First-principles data

Task: estimate the optB88-vdW result for Pd₂PtSn (space group P4/mmm).
Answer: calculated electronic band gap 0.0 eV